Compound; Space group; System; Functional; Remark; Result
SrCuP; #187; (112̄0) face, slab thickness = 6.1 Å; HSE06; -; ionisation energy 3.78 eV
SrAu₂Sn₂; #11; (010) face, slab thickness = 9.2 Å; r²SCAN+SOC; doubtful: it includes the strain energy of another functional's geometry; surface energy σ 0.68 J m⁻²